Computed values

RPBE predicts that Bi diffusion along the coincidence interface of Rh(111) with Al-terminated α-Al2O3(0001) (matched at 3:1 surface cells, rotated by 30°, Al2O3 strained by -2.2% and -2.2%) (remark: the same calculation in r2SCAN missed its lab check; an idealized interface; the cell's two interfaces act on each other across the thin layer) has an activation energy for diffusion along [-101] (including any defect formation energy) of 2.11 eV, an activation energy for diffusion along [1-21] (including any defect formation energy) of 2.11 eV, an activation energy in the easiest direction minus the bulk value of -0.83 eV and a Qgb − Qv + E_seg (minimum over directions, E_seg < 0 for segregation) of -2.18 eV.
B3LYP-D4/C-PCM with no outer waters gives aqueous [Cu(C8H4O4)(H2O)2]⁻ (T-shaped, singlet, ligand bound by 1 carboxyl O; ligand, in any protonation state: phthalate) a highest normal-mode frequency (harmonic) of 3818 1/cm.
r2SCAN on HSE06 geometries predicts that the Ti_Hf-Sn_Hf complex in monoclinic hafnium(IV) oxide [P21/c] (charge -1, spin 1/2, about C1 symmetry, nucleus: O with 3 Hf at 2.12 to 2.21 Å and 1 Ti at 2.19 Å, 2.19 Å from the atom with the most spin) has a CQ(¹⁷O) of -0.58 MHz and a N↑ − N↓ in the atom's Voronoi cell of 0.014 electrons.
r2SCAN-D4//ωB97X-D3(BJ) gives the pre-reaction complex of the gas-phase protolysis Al(C2H5)(NH2)2 + NH3 → Al(NH2)3 + C2H6 (S = 0) (remark: not checked against measurements) a 298 K enthalpy referenced to the isolated reactants of -79.1 kJ/mol.
optB88-vdW on rev-vdW-DF2 geometries predicts that an ordered monolayer of the phosphonic acid C6H6F9O3P (R-PO(OH)2 → RPO3H* + ½ H2, R = 1H,1H,2H,2H-perfluorohexyl) on Cu(100) (clean surface) (remark: not checked against measurements; a small difference, which magnifies errors) has a ΔE_rxn per additional molecule for a coverage change from 2.25 to 2.63 nm⁻² (exothermic if negative) of -2.6 eV and a ΔE_rxn per additional molecule for a coverage change from 2.63 to 3.16 nm⁻² (exothermic if negative) of -2.4 eV.
r2SCAN with semicore states predicts that a Ga atom (bonded to 5 O at 1.87 to 1.98 Å) in amorphous In-Ga-Zn oxide (In:Ga:Zn = 2:1:3) (defect-free, quenched sample 3) (remark: such values missed their lab check; a learned potential made the glass) has a ⁷¹Ga quadrupole coupling C_Q (eQV_zz/h) of 12.0 MHz.
r2SCAN+rVV10 gives ZrO2:(Ca,Ta) in the polar Pca2₁ phase, on 6.25% and 12.5% of cation sites respectively (σ = 0, Zr26Ta4Ca2O64 SQS (one configuration), homogeneous P reversal through P4_2/nmc) a mean anion shift relative to the cation sublattice of 0.554 Å and an anion effective charge Z_eff averaged over its displacement of -1.96 e.
PBEsol on rescaled r2SCAN geometries gives a free-standing 0.84 nm thick (001) film of NiSi [Pnma] (12 atomic layers, both faces Si-terminated and cut 0.59 Å above the next Ni layer, 300 K, current along [100]) (remark: not checked against measurements; run without spin, though it may be magnetic) an electrical conductivity normalized to the bulk value for the same constant relaxation time of 0.379.
LAK on r2SCAN geometries gives a Zn atom (bonded to 5 O; 3.90 Å from the defect) at interstitial H (charge -1; as H on metal; nearest metals In at 1.8 Å, In at 1.9 Å, Zn at 2.9 Å, Zn at 3.0 Å and Zn at 3.2 Å) in amorphous In-Zn-O with In:Zn = 1:1 (remark: such values missed their lab check; a learned potential made the glass; usually not the lowest form at this charge) a ⁶⁷Zn quadrupolar coupling constant C_Q of -21.3 MHz.
HSE06-D3(BJ)//r2SCAN+rVV10 gives the reaction O-H* + WF6 → O-WF5* + HF (first ligand exchange) on GaN(0001), with OH on three in four of the top Ga atoms and H2O on the rest (1.05 nm² cell) (remark: not checked against measurements; other bonds change too; the polar slab has an unscreened field) a reactant adsorption energy (negative if bound) of -1.71 eV, a ΔE_rxn from the separated reactants to the separated products of -0.95 eV, a reaction energy excluding product desorption (separated reactants to adsorbed products) of -1.42 eV and an E_des of the gaseous product of 0.46 eV.
rev-vdW-DF2 gives Ir(acac) adsorbed on Ir(100) (acac: acetylacetonate) a shortest adsorbate-surface Ir-Ir bond length of 2.49 Å, a shortest C-Ir distance (adsorbate C, surface Ir) of 2.19 Å, a shortest O-Ir distance (adsorbate O, surface Ir) of 2.01 Å, a maximum C–C bond distance in the adsorbate of 1.51 Å, an internal Ir-O bond length of the adsorbate of 1.93 Å and a longest C-O bond length in the adsorbate of 1.40 Å.
DD-RSH-CAM predicts that the point defect Nb_Mg in MgZnO2 [Pmc21] (alloy with ordered site occupancies) has a ZPL (h⁺ capture at q = +2) of 3.62 eV, a relaxation energy for hole capture in charge state +2 of 1.51 eV, a mean phonon energy Eph for capture of a hole by the +2 charge state of 78 meV, a S (Huang–Rhys, lower bound) for h⁺ capture at q = +2 of 19.4, a classical nonradiative hole-trapping barrier (defect charge +2 before capture) of 0.74 eV and an emission maximum assuming radiative hole capture by a center of charge +2 of 2.11 eV.
HSE06 predicts that Si on Y's site next to a vacancy of O in cubic Y2O3 [Ia-3] (charge +2, spin 1/2, on the Y site with 6 O at a mean 2.28 Å, about C1 symmetry, nucleus: Y with 5 O at 2.19 to 2.41 Å, 4.08 Å from the atom with the most spin) (remark: hardly checked against measurements for such a metal; the orbital term is left out, and may be large; the isotropic part lacks core polarization) has an A_iso(⁸⁹Y) of -78.3 MHz and an axial component b of the ⁸⁹Y hyperfine tensor (where A∥ = a + 2b) of -5.15 MHz.
r2SCAN+rVV10 gives polar orthorhombic (Pca21) Hf0.5Zr0.5O2 with Li on 6.25% of the cation sites and compensating vacancies on 4.69% of the O sites (stress-free, one quasi-random Hf15Zr15Li2O61 cell, single domain, axis 1 the long one and 3 along the polarization as counted from fluorite) (remark: not checked against measurements; the polar phase is strongly distorted) a piezoelectric modulus d31 of 20.6 pm/V, a piezoelectric modulus d32 of -10.6 pm/V, a piezoelectric modulus d15 of 4.6 pm/V and a piezoelectric modulus d24 of 15.3 pm/V.
HSE06 predicts that an O vacancy near the interface of SiO2 on a Si0.75Ge0.25(110) layer strained to the Si lattice (distance to interface 1 = 2.4 Å, in a-SiO2, Si coordination number 2) (remark: one site in one model; this method missed its lab check) has an isotropic 29Si hyperfine splitting constant of the atom bearing the most spin density, in the +1 charge state of -1110.3 MHz.
HSE06 gives interstitial Ag in stibnite Sb2S3 [Pnma] (remark: a lower state may be missing; a further charge may be stable; this method missed its lab check) a highest thermodynamically stable charge state of 3 e and a q_min (lowest stable charge state) of -1 e.
r2SCAN+rVV10 gives Sn_6 on Si(111):CH3, one CH3 per outermost Si atom (minimum-energy configuration found, non-reacted with the surface) (remark: this method missed its lab check; may include a change of the surface itself) a detachment energy of one atom to an isolated adatom of 3.26 eV.
r2SCAN on HSE06 geometries gives vanadium replacing Si neighboring a Si-on-C antisite defect in 4H-carborundum [P63mc] (4H polytype, charge +2, spin 1/2, on the hexagonal site of C and the hexagonal site of Si, about Cs symmetry, nucleus: V with 4 C at 2.14 to 2.39 Å and 6 Si at 2.17 to 2.64 Å, part of the defect and with the most spin) (remark: transition-metal guests' couplings missed their lab check; the orbital term is left out, and may be large) a ⁵¹V isotropic HFCC of 5.07 MHz and a ⁵¹V anisotropic hyperfine coupling constant b (A∥ = A_iso + 2b) of -55.4 MHz.
DD-PBE0 on HSE06 geometries gives C on B's site next to Mg on B's site in h-BN [P63/mmc] (at the measured lattice, charge -1, spin 1/2, about C1 symmetry, nucleus: Mg with 4 N at 1.88 to 2.23 Å, part of the defect, 2.75 Å from the atom with the most spin) (remark: this charge is never the stable one; the isotropic part lacks core polarization) a ²⁵Mg isotropic hyperfine coupling constant of -6.30 MHz and a ²⁵Mg axial hyperfine parameter b (A∥ = a + 2b) of -0.62 MHz.
rev-vdW-DF2 gives SiH4 adsorbed on Mo(110) precovered with 6.2 I per nm² (1.12 nm² cell) (remark: the layer rearranges into a higher form than its reference, and a lower one may exist; it may split as it lands) a net Bader charge of the adsorbate of -0.62 e, a ΔΦ_ads of 0.21 eV and an ω_max of the adsorbate (harmonic) of 2123 1/cm.
transition-state theory on rev-vdW-DF2//r2SCAN+rVV10 gives the etch step (*Ge)SiBr3 + HF(g) → *GeH + SiBr3F(g) (HF breaking the last Si-Ge back bond) on Ge(111) surface with each topmost Ge atom bonded to one H atom (1.25 nm² slab model) (remark: r2SCAN+rVV10 missed its lab check on barriers) a log10(r/s⁻¹) for barrier crossing per vacant site from the gas at 1 Torr and 25 °C of -22.2, a log10(r/s⁻¹) for barrier crossing per vacant site from the gas at 1 Torr and 250 °C of -11.6, a log10(r/s⁻¹) for barrier crossing per vacant site from the gas at 1 Torr and 600 °C of -5.8, a log10 of the rate constant in s⁻¹ for passage from the adsorbed state through the TS at 25 °C of -16.3 and a log10 of the rate constant in s⁻¹ for passage from the adsorbed state through the TS at 250 °C of -4.5.
r2SCAN predicts that an O atom (neighbours Zn at 1.98 Å (which has 4 O), Zn at 2.00 Å (4 O), Zn at 2.11 Å (2 O), In at 2.11 Å (5 O); H at 2.30 Å; 2.3 Å from the defect) at an O vacancy with one H 2.3 Å away (charge -1; as H on metal; the missing O was bonded to 1 In and 4 Zn; the metals nearest to the vacant site are Zn at 1.5 Å, Zn at 1.7 Å, Zn at 2.0 Å, Zn at 2.4 Å and In at 2.4 Å) in amorphous In-Zn-O with In:Zn = 1:5 (remark: not checked against measurements; a learned potential made the glass; it may ionize in a larger cell; metals trap two of the electrons, and in HSE06 such forms are almost never as stable as charge +1; without the cell's charged background, about 0.2 eV higher per unit of positive charge; with the core hole its sign may differ) has an initial-state chemical shift of the O 1s binding energy from its mean in the defect-free film of 0.30 eV and a change in the atom's initial-state O 1s binding energy on introducing the defect of -0.49 eV.
one-shot HSE06 on r2SCAN+rVV10 orbitals and geometries gives a free-standing (101) slab of polar orthorhombic (Pca21) Hf0.5Zr0.5O2 with 8 cation layers (polar axis: c, ordering: alternate Hf and Zr planes, adsorbate loading per face: 1 HCl per 37 Å²) (remark: not checked against measurements; includes the effect of the field from its faces' net charge; the bare film is only metastable; it may have no barrier to the lower form; only metastable) an average adsorption energy E_ads per HCl molecule, referenced to the clean slab (negative if favourable) of -2.616 eV.
optB88-vdW//rev-vdW-DF2 gives the reaction Ru(hfac)2(CO)2* → Ru(hfac)(CO)2* + hfac* on Ru(0001) precovered with 23.9 B per nm² (1.59 nm² cell, hfac: hexafluoroacetylacetonate) (remark: the same calculation in rev-vdW-DF2 missed its lab check on clean surfaces' barriers; the surface itself rearranges; the search may have missed a lower arrangement of the layer; only an estimate, as no saddle converged) a forward barrier Ea,fwd, referenced to the adsorbed reactant of 0.99 eV and a transition-state energy relative to the gas-phase reactant of -0.39 eV.